DFT results

As2 Ba1 Bi1 Na3 Sr2 (Amm2, No. 38) / r2SCAN+rVV10 / field gradient Vzz (Ba) 10.9 ×10²¹ V/m² / field gradient's asymmetry (Ba) 0.09 / quadrupole coupling size (Ba) 62.4 MHz / highest NQR line (Ba) 31.3 MHz / field gradient Vzz (Sr) 5.96 ×10²¹ V/m² / field gradient's asymmetry (Sr) 0.02
Ac1 Br6 Cs1 Mn1 (P-31c, No. 163) / r2SCAN+U+rVV10 / field gradient Vzz (Cs) -2.33 ×10²¹ V/m² / field gradient's asymmetry (Cs) 0.00 / quadrupole coupling size (Cs) 0.193 MHz / highest NQR line (Cs) 0.041 MHz / field gradient Vzz (Mn) -0.59 ×10²¹ V/m² / field gradient's asymmetry (Mn) 0.00
Bi2 Pu1 Rb3 S6 (C2/m, No. 12) / r2SCAN+rVV10 / field gradient Vzz (Bi) -2.39 ×10²¹ V/m² / field gradient's asymmetry (Bi) 0.01 / quadrupole coupling size (Bi) 24.3 MHz / highest NQR line (Bi) 4.06 MHz
P2 Pb3 S8 (P2_13, No. 198) / r2SCAN+rVV10 / field gradient Vzz (Pb) -11.7 ×10²¹ V/m² / field gradient's asymmetry (Pb) 0.75
Sc3FeSi3 (Pnma) / r2SCAN / field gradient Vzz (Fe) 2.74 ×10²¹ V/m² / field gradient's asymmetry (Fe) 0.84
Ga2 I4 In1 Na1 (P2/m, No. 10) / r2SCAN+rVV10 / field gradient Vzz (Na) 0.058 ×10²¹ V/m² / field gradient's asymmetry (Na) 0.92 / quadrupole coupling size (Na) 0.146 MHz / highest NQR line (Na) 0.082 MHz / field gradient Vzz (In) -0.48 ×10²¹ V/m² / field gradient's asymmetry (In) 0.70
C3 Er2 Mo2 (C2/m, No. 12) / r2SCAN / field gradient Vzz (Mo) -18.0 ×10²¹ V/m² / field gradient's asymmetry (Mo) 0.35 / quadrupole coupling size (Mo) 9.58 MHz / highest NQR line (Mo) 2.81 MHz
Sm3Rh (Pnma) / r2SCAN / field gradient Vzz (Rh) 9.09 ×10²¹ V/m² / field gradient's asymmetry (Rh) 0.57
As1 Mn2 Na1 O6 (R3, No. 146) / r2SCAN+U / field gradient Vzz (Na) 0.31 ×10²¹ V/m² / field gradient's asymmetry (Na) 0.00 / quadrupole coupling size (Na) 0.782 MHz / highest NQR line (Na) 0.391 MHz / field gradient Vzz (As) 0.47 ×10²¹ V/m² / field gradient's asymmetry (As) 0.00
Fr2SrNb2O7 (C2/m) / r2SCAN / field gradient Vzz (Nb) -12.0 ×10²¹ V/m² / field gradient's asymmetry (Nb) 0.07 / quadrupole coupling size (Nb) 92.6 MHz / highest NQR line (Nb) 15.4 MHz
Eu5Bi3 (P63/mcm) / r2SCAN+rVV10 / field gradient Vzz (Bi) 16.7 ×10²¹ V/m² / field gradient's asymmetry (Bi) 0.26 / quadrupole coupling size (Bi) 171 MHz / highest NQR line (Bi) 28.3 MHz
Al3 N4 Y1 (Cm, No. 8) / r2SCAN / field gradient Vzz (Y) -7.73 ×10²¹ V/m² / field gradient's asymmetry (Y) 0.21
Be2 F8 Sr1 Zn1 (C2/m, No. 12) / r2SCAN / field gradient Vzz (Sr) -9.02 ×10²¹ V/m² / field gradient's asymmetry (Sr) 0.22 / quadrupole coupling size (Sr) 66.6 MHz / highest NQR line (Sr) 11.1 MHz / field gradient Vzz (Zn) -5.31 ×10²¹ V/m² / field gradient's asymmetry (Zn) 0.42
La3NiAl5 (P-62m) / r2SCAN / field gradient Vzz (La) -5.22 ×10²¹ V/m² / field gradient's asymmetry (La) 0.38 / quadrupole coupling size (La) 26.0 MHz / highest NQR line (La) 5.48 MHz / field gradient Vzz (Ni) 3.20 ×10²¹ V/m² / field gradient's asymmetry (Ni) 0.00
Cr3 O16 P4 Sb1 (Pm, No. 6) / r2SCAN+U / field gradient Vzz (Sb) -11.4 ×10²¹ V/m² / field gradient's asymmetry (Sb) 0.26 / quadrupole coupling size (Sb) 150 MHz / highest NQR line (Sb) 44.3 MHz
Mn2CoGaC (P4/mmm) / r2SCAN / field gradient Vzz (C) -0.34 ×10²¹ V/m² / field gradient's asymmetry (C) 0.00